Simulation summary

[rev-vdW-DF2//r2SCAN+rVV10] crystalline HfF₄ (C2/c), etch reaction HfF4(s) + 2 HNMe2(g) → HfF2(NMe2)2(g) + 2 HF(g) (remark: only r2SCAN+rVV10 has a lab check's verdict): energy change of the overall reaction per etched atom = 4.14 eV
[HSE06-D3(BJ)//r2SCAN+rVV10] amorphous Al₂O₃ with 7.2×10¹⁴ F atoms/cm², reaction Al* + 3 F* + 3 HBr(g) → Al vacancy + AlBr3(g) + 3 HF(g) at a top Al atom (originally bonded to 2 O and 2 F), 1.11 nm² supercell (remark: r2SCAN+rVV10 missed its lab check on which materials etch; one patch of a glass that a learned potential made; the surface is metastable, as it has a lower form): energy change of the overall reaction per etched atom = 3.60 eV
[ωB97M-V//r2SCAN+rVV10] (01-12) face of α-AlF₃ after addition of one AlF₃ formula unit, reaction Al* + 3 F* + CH3SH(g) → AlF2(SCH3)(g) + HF(g) at the added Al atom (originally bonded to 5 F), 1.92 nm² supercell (remark: r2SCAN+rVV10 missed its lab check on which materials etch): energy change of the overall reaction per etched atom = 4.05 eV
[HSE06-D3(BJ)//r2SCAN+rVV10] amorphous HfO₂ with 6.7×10¹⁴ F atoms/cm², reaction Hf* + 4 F* + 2 Sn(acac)2(g) → Hf vacancy + HfF2(acac)2(g) + 2 SnF(acac)(g) at a top Hf atom (originally bonded to 5 F and 1 O), 1.19 nm² supercell (remark: r2SCAN+rVV10 missed its lab check on which materials etch; one patch of a glass that a learned potential made; the surface is metastable, as it has a lower form): energy change of the overall reaction per etched atom = 2.97 eV
[rev-vdW-DF2//r2SCAN+rVV10] β-ZrF4(-111), reaction Zr* + 4 F* + 3 SiBr4(g) → Zr vacancy + ZrFBr3(g) + 3 SiFBr3(g) at a top Zr atom (originally bonded to 6 F), 1.80 nm² cell (remark: r2SCAN+rVV10 missed its lab check on which materials etch): energy change of the overall reaction per etched atom = 1.24 eV